Calculations on CaZrHf2O7 [C2] (+1% biaxial strain in the (001) plane) with HSE06+BSE yield a lowest direct exciton binding energy of 0.942 eV, a first bright exciton energy EX of 5.370 eV and a n at 589 nm including e–h interaction of 2.013.